According to DFT (PBEsol), AuCuSn2 (P-3m1) has a DOS within ~0.2 eV of E_F of 0.326 states/eV per atom and a Fermi velocity averaged over the Fermi surface of 11.46 10⁵ m/s.

At the DFT (PBE) level, PdNiSi2 (P4mm) (at 3 gigapascals) shows a DOS within ~0.2 eV of E_F of 0.276 states/eV per atom and a Fermi velocity averaged over the Fermi surface of 6.435 10⁵ m/s.

According to DFT (PBEsol), LiAg2As (Fm-3m) has a DOS within ~0.2 eV of E_F of 0.144 states/eV per atom.

At the PBE+D3(BJ) level, Ag4AsF (R-3m) (at 2.5 gigapascals) shows a DOS within ~0.2 eV of E_F of 0.177 states/eV per atom.

According to DFT (r2SCAN), ZrTi5C2N2 (C2) has a DOS within ~0.2 eV of E_F of 0.738 states/eV per atom.

According to vdW-DF-cx, FeCoPdNi (Pmmm) has a DOS within ~0.2 eV of E_F of 0.775 states/eV per atom, a Fermi velocity averaged over the Fermi surface of 3.466 10⁵ m/s, a spin polarization near the Fermi level of -60.43 % and a maximum site-projected spin moment of 2.818 μB.

According to AM05, LaPbP (P-6m2) has a DOS within ~0.2 eV of E_F of 0.505 states/eV per atom and a Fermi velocity averaged over the Fermi surface of 5.696 10⁵ m/s.

At the DFT (PBEsol) level, CsCl-type TaMo shows a DOS within ~0.2 eV of E_F of 0.591 states/eV per atom and a Fermi velocity averaged over the Fermi surface of 8.008 10⁵ m/s.

At the DFT (PBEsol) level, SbGaNP (Pm) (-0.75% uniaxial strain along [001]) shows a DOS within ~0.2 eV of E_F of 0.120 states/eV per atom, a strain energy E_s of 0.210 meV/atom and a uniaxial stress (tension positive) of -0.455 GPa.

According to DFT (r2SCAN), Co3Ni3Cd2C2 (P4mm) has a DOS within ~0.2 eV of E_F of 0.554 states/eV per atom, a spin polarization near the Fermi level of -35.39 % and a maximum site-projected spin moment of 1.557 μB.

According to DFT (PBE), Hf3ZrC4 (R-3m) ([0001] axis strained by -2.25%, remaining dimensions unchanged) has a DOS within ~0.2 eV of E_F of 0.139 states/eV per atom, a strain energy E_s of 9.550 meV/atom and a uniaxial stress (tension positive) of -10.58 GPa.

At the DFT (LDA) level, Ta2Ag (I4/mcm) (at the lattice parameters of Ta2Ni) shows a DOS within ~0.2 eV of E_F of 0.634 states/eV per atom.

According to DFT (PBEsol), WNbCo6 (P-6m2) has a DOS within ~0.2 eV of E_F of 0.969 states/eV per atom.

At the DFT (LDA) level, FeCo2Ni (P4/mmm) shows a DOS within ~0.2 eV of E_F of 1.079 states/eV per atom, a spin polarization near the Fermi level of -35.77 % and a maximum site-projected spin moment of 2.467 μB.

According to r²SCAN+rVV10, SnSi2CGe2 (P3m1) has a DOS within ~0.2 eV of E_F of 0.253 states/eV per atom.

At the DFT (PBEsol) level, PtAg (P6_3/mmc) (remark: doubtful) shows a DOS within ~0.2 eV of E_F of 0.397 states/eV per atom.

According to DFT (LDA), MnFe2Ni3 (P4/mmm) (+1% (001) biaxial strain, out-of-plane dimension fixed) has a DOS within ~0.2 eV of E_F of 1.126 states/eV per atom, a spin polarization near the Fermi level of 2.37 %, a maximum site-projected spin moment of 2.381 μB and a mean in-plane stress σ_∥ (positive = tensile) of 5.001 GPa.

At the revTPSS level, NiAg2Al3 (P4/mmm) (biaxially strained by +1.5% in the (001) plane) shows a DOS within ~0.2 eV of E_F of 0.247 states/eV per atom.

According to LDA+SOC, In2SbF (P-6m2) (at 4 gigapascals) (remark: doubtful) has a DOS within ~0.2 eV of E_F of 0.475 states/eV per atom.

According to optB88-vdW, InAl (R-3m) has a DOS within ~0.2 eV of E_F of 0.458 states/eV per atom.

At the DFT (PBE) level, Na2NiO6 (R-3) shows a DOS within ~0.2 eV of E_F of 0.444 states/eV per atom and a spin polarization near the Fermi level of -19.77 %.

At the DFT (PBEsol) level, CdZn3SeTe3 (P4/mmm) shows a DOS within ~0.2 eV of E_F of 0.467 states/eV per atom.

According to DFT (r2SCAN), TiWCo6 (P4/mmm) (+2.25% biaxial strain in the (001) plane) has a DOS within ~0.2 eV of E_F of 0.902 states/eV per atom.

At the DFT (PBE) level, Ti3V3GeSi2 (P-62m) (at the lattice parameters of Ti3Co3GeSi2) shows a DOS within ~0.2 eV of E_F of 0.950 states/eV per atom.